Calculated properties

the gas-phase silylation TaCp(CO)4 + SiH4 → Ta(SiH3)(CO)4 + CpH was studied in r2SCAN-D4//ωB97X-D3(BJ) (remark: not checked against measurements; an atom bridges the metal and another atom in the product), where its reaction enthalpy at 298 K equals 271.4 kJ/mol.

Within ωB97M-V//ωB97X-D3(BJ), the gas-phase ligand exchange Ti(CH3)2Cp2 + AlCl3 → Ti(CH3)2CpCl + AlCpCl2 (remark: not checked against measurements) is found to have a reaction enthalpy at 298 K of 28.9 kJ/mol, a Gibbs energy of reaction at 100 °C and 1 bar of 9.5 kJ/mol, a Gibbs energy of reaction at 200 °C and 1 bar of 4.5 kJ/mol, a Gibbs energy of reaction at 300 °C and 1 bar of -0.6 kJ/mol and a Gibbs energy of reaction at 400 °C and 1 bar of -5.7 kJ/mol.

the addition reaction VOCl3 + Si2H6 → V(SiH3O)(SiH3)Cl3 in the gas phase was studied in r2SCAN-D4//ωB97X-D3(BJ) (remark: not checked against measurements; a species has a lower, rearranged form), where its reaction enthalpy at 298 K equals -1.5 kJ/mol.

the gas-phase protolysis TaCl4F + HF → TaCl3F2 + HCl was studied in CCSD(T)//ωB97X-D3(BJ) (remark: the same calculation in ωB97M-V missed its lab check on transition metals' reaction enthalpies), where its reaction enthalpy at 298 K equals -33.5 kJ/mol.

Within PBE0-D3(BJ)//ωB97X-D3(BJ), the gas-phase protolysis TaI5 + (CH3)3CNH2 → Ta((CH3)3CNH)I4 + HI (remark: the same calculation in ωB97M-V missed its lab check on transition metals' reaction enthalpies) is found to have a reaction enthalpy at 298 K of 4.8 kJ/mol.

the gas-phase addition WOF4 + SiH3N(CH3)2 → W(N(CH3)2)(SiH3O)F4 was studied in PW6B95-D3(BJ)//ωB97X-D3(BJ) (ωB97X-V for some structures) (remark: not checked against measurements), where its reaction enthalpy at 298 K equals -84.5 kJ/mol.

the gas-phase protolysis Cu(hfac)(cod) + CH3OH → Cu(CH3O)(cod) + Hhfac (Hhfac: hexafluoroacetylacetone (enol), cod: 1,5-cyclooctadiene, hfac: hexafluoroacetylacetonate) was studied in r2SCAN-D4//ωB97X-D3(BJ) (remark: the same calculation in ωB97M-V missed its lab check on transition metals' reaction enthalpies), where its reaction enthalpy at 298 K equals 146.7 kJ/mol.

the gas-phase reaction CF2C(OH)CHC(CF3)OH → CF2CCHC(CF3)O + H2O was studied in rev-vdW-DF2//PBE0-D3(BJ) (remark: not checked against measurements), where its reaction enthalpy at 298 K equals 117.9 kJ/mol.

Within ωB97M-V//ωB97X-D3(BJ), the homogeneous gas reaction in which InF3 and SiCl4 swap ligands to yield InClF2 and SiCl3F (remark: not checked against measurements) is found to have a reaction enthalpy at 298 K of -112.7 kJ/mol, a Gibbs energy of reaction at 100 °C and 1 bar of -119.5 kJ/mol, a Gibbs energy of reaction at 200 °C and 1 bar of -121.3 kJ/mol, a Gibbs energy of reaction at 300 °C and 1 bar of -123.0 kJ/mol and a Gibbs energy of reaction at 400 °C and 1 bar of -124.7 kJ/mol.

the gas-phase abstraction Zr(N(CH3)2)4 + OH → Zr(CH3NCH2)(N(CH3)2)3 + H2O was studied in PW6B95-D3(BJ)//ωB97X-D3(BJ) (remark: the same calculation in ωB97M-V missed its lab check on transition metals' reaction enthalpies), where its reaction enthalpy at 298 K equals -129.7 kJ/mol.

the gas-phase oxidative addition of CH4 to Ir(CH2CHCH2)(CO)2 to form IrH(CH2CHCH2)(CH3)(CO)2 was studied in CCSD(T)//ωB97X-D3(BJ) (remark: the same calculation in ωB97M-V missed its lab check on transition metals' reaction enthalpies), where its reaction enthalpy at 298 K equals 38.6 kJ/mol.

RhH(CO)4 + GeH2 → Rh(GeH3)(CO)4 (insertion, gas phase) was studied in CCSD(T)//ωB97X-D3(BJ) (remark: the same calculation in ωB97M-V missed its lab check on transition metals' reaction enthalpies), where its reaction enthalpy at 298 K equals -218.9 kJ/mol.

the homogeneous gas reaction in which TaH3(CH3O)2 and AlH3 swap ligands to yield TaH4(CH3O) and AlH2(CH3O) was studied in r2SCAN-D4//ωB97X-D3(BJ) (remark: not checked against measurements), where its reaction enthalpy at 298 K equals 70.3 kJ/mol.

Within r2SCAN-D4//ωB97X-D3(BJ), the homogeneous gas reaction in which W(CH3)6 and Zn(C2H5)2 swap ligands to yield W(C2H5)(CH3)5 and Zn(C2H5)(CH3) (remark: not checked against measurements) is found to have a reaction enthalpy at 298 K of -15.1 kJ/mol.

Within CCSD(T)//ωB97X-D3(BJ), the gas-phase reaction MoO2Br2 + Si(NH2)4 → MoO2(NH2)Br + SiBr(NH2)3 (second reactant: a molecular model of an amino group; surface modeled: silicon nitride) (remark: not checked against measurements; the pair has a much lower bound form, so the molecule may stay on the site instead) is found to have a reaction enthalpy at 298 K of 14.5 kJ/mol.

the homogeneous gas reaction in which VCl4 and SiH2Cl2 swap ligands to yield VHCl3 and SiHCl3 was studied in PW6B95-D3(BJ)//ωB97X-D3(BJ) (remark: not checked against measurements), where its reaction enthalpy at 298 K equals 40.9 kJ/mol.

the protolytic elimination of HCl from MoO(OH)3Cl + H2O to form MoO(OH)4 in the gas phase was studied in PBE0-D3(BJ)//ωB97X-D3(BJ) (remark: the same calculation in ωB97M-V missed its lab check on transition metals' reaction enthalpies), where its reaction enthalpy at 298 K equals 37.6 kJ/mol.

the gas-phase abstraction Ru(cod)(CO)3 + O → Ru(cyclo[CH2CH2CHCHCH2CHCHCH])(CO)3 + OH (cod: 1,5-cyclooctadiene) was studied in r2SCAN-D4//ωB97X-D3(BJ) (remark: the same calculation in ωB97M-V missed its lab check on transition metals' reaction enthalpies), where its reaction enthalpy at 298 K equals -98.3 kJ/mol.

the homogeneous gas reaction in which SiH2ClCH3 and BH3 swap ligands to yield SiH3Cl and BH2CH3 was studied in PW6B95-D3(BJ)//ωB97X-D3(BJ) (remark: not checked against measurements), where its reaction enthalpy at 298 K equals -5.9 kJ/mol.

the protolytic ligand substitution of InCl3(g) with CH3CH(CH3)OH(g) that produces In(CH3CH(CH3)O)Cl2(g) and releases HCl(g) was studied in r2SCAN-D4//ωB97X-D3(BJ), where its reaction enthalpy at 298 K equals 69.6 kJ/mol.

Within r2SCAN-D4//ωB97X-D3(BJ), the protolytic elimination of HCl from Mo(OH)2Cl3 + H2O to form Mo(OH)3Cl2 in the gas phase (remark: the same calculation in ωB97M-V missed its lab check on transition metals' reaction enthalpies) is found to have a reaction enthalpy at 298 K of 6.2 kJ/mol.

the gas-phase reaction MoCp2 + C6H5OH → MoH(OC6H5)Cp2 (second reactant: a molecular model of a phenolic hydroxyl; surface modeled: an oxidised carbon mask, or a resist) was studied in ωB97M-V//ωB97X-D3(BJ) (remark: not checked against measurements), where its reaction enthalpy at 298 K equals -100.1 kJ/mol, its Gibbs energy of reaction at 100 °C and 1 bar equals -25.1 kJ/mol, its Gibbs energy of reaction at 200 °C and 1 bar equals -4.7 kJ/mol, its Gibbs energy of reaction at 300 °C and 1 bar equals 15.6 kJ/mol and its Gibbs energy of reaction at 400 °C and 1 bar equals 35.7 kJ/mol.

the gas-phase oxygen transfer MoCp(CO)(NO) + N2O → MoOCp(CO)(NO) + N2 was studied in ωB97M-V//ωB97X-D3(BJ) (ωB97X-V for some structures) (remark: this method missed its lab check on transition metals' reaction enthalpies), where its reaction enthalpy at 298 K equals -296.9 kJ/mol, its Gibbs energy of reaction at 100 °C and 1 bar equals -297.9 kJ/mol, its Gibbs energy of reaction at 200 °C and 1 bar equals -298.3 kJ/mol, its Gibbs energy of reaction at 300 °C and 1 bar equals -298.7 kJ/mol and its Gibbs energy of reaction at 400 °C and 1 bar equals -299.2 kJ/mol.

Within ωB97M-V//ωB97X-D3(BJ), the gas-phase oxidative addition of H2 to Ir(CH2CHCH2)(CO)3 to form IrH2(CH2CHCH2)(CO)3 (remark: this method missed its lab check on transition metals' reaction enthalpies) is found to have a reaction enthalpy at 298 K of -17.4 kJ/mol, a Gibbs energy of reaction at 100 °C and 1 bar of 20.9 kJ/mol, a Gibbs energy of reaction at 200 °C and 1 bar of 31.8 kJ/mol, a Gibbs energy of reaction at 300 °C and 1 bar of 42.9 kJ/mol and a Gibbs energy of reaction at 400 °C and 1 bar of 54.1 kJ/mol.

Within PBE0-D3(BJ)//ωB97X-D3(BJ), the protolytic elimination of CH4 from SiH(CH3)2(NH2) + NH3 to form SiH(CH3)(NH2)2 in the gas phase is found to have a reaction enthalpy at 298 K of -61.8 kJ/mol.

Within r2SCAN-D4//ωB97X-D3(BJ) (ωB97X-V for some structures), the gas-phase reaction MoO2(acac)2 + cyclo[NHSiH2NHSiH2] → MoO(cyclo[NSiH2NHSiH2])(acac)2(OH) (second reactant: a molecular model of a silazane ring of two Si; surface modeled: silicon nitride; acac: acetylacetonate) (remark: not checked against measurements; a structure keeps a stray imaginary mode) is found to have a reaction enthalpy at 298 K of 7.1 kJ/mol.

the protolytic elimination of HF from MoCl3F3 + HCl to form MoCl4F2 in the gas phase was studied in PW6B95-D3(BJ)//ωB97X-D3(BJ) (remark: the same calculation in ωB97M-V missed its lab check on transition metals' reaction enthalpies), where its reaction enthalpy at 298 K equals 13.0 kJ/mol.

the protolytic elimination of CH3CHCH2 from Rh(CH2CHCH2)(CO)2 + PH3 to form Rh(PH2)(CO)2 in the gas phase was studied in PW6B95-D3(BJ)//ωB97X-D3(BJ) (remark: the same calculation in ωB97M-V missed its lab check on transition metals' reaction enthalpies), where its reaction enthalpy at 298 K equals 65.7 kJ/mol.

Within PW6B95-D3(BJ)//ωB97X-D3(BJ), the gas-phase ligand exchange WBr5 + Al(CH3)2Cl → WBr4Cl + Al(CH3)2Br (remark: not checked against measurements; strong spin-orbit coupling is left out) is found to have a reaction enthalpy at 298 K of 3.1 kJ/mol.

the protolytic ligand substitution of HfF4(g) with (CH3)2NNH2(g) that produces Hf(CH3N(CH3)NH)F3(g) and releases HF(g) was studied in r2SCAN-D4//ωB97X-D3(BJ) (remark: the same calculation in ωB97M-V missed its lab check on transition metals' reaction enthalpies), where its reaction enthalpy at 298 K equals 56.7 kJ/mol.

the gas-phase ligand exchange Co(acac)2 + CH3OH → Co(CH3O)(acac) + acacH (Hacac: acetylacetone (enol), acac: acetylacetonate) was studied in PW6B95-D3(BJ)//ωB97X-D3(BJ) (remark: the same calculation in ωB97M-V missed its lab check on transition metals' reaction enthalpies), where its reaction enthalpy at 298 K equals 120.6 kJ/mol.

the protolytic ligand substitution of VCl4(g) with CH3CH(CH3)OH(g) that produces V(CH3CH(CH3)O)Cl3(g) and releases HCl(g) was studied in ωB97M-V//ωB97X-D3(BJ) (remark: this method missed its lab check on transition metals' reaction enthalpies), where its reaction enthalpy at 298 K equals -32.4 kJ/mol, its Gibbs energy of reaction at 100 °C and 1 bar equals -25.3 kJ/mol, its Gibbs energy of reaction at 200 °C and 1 bar equals -22.7 kJ/mol, its Gibbs energy of reaction at 300 °C and 1 bar equals -20.1 kJ/mol and its Gibbs energy of reaction at 400 °C and 1 bar equals -17.5 kJ/mol.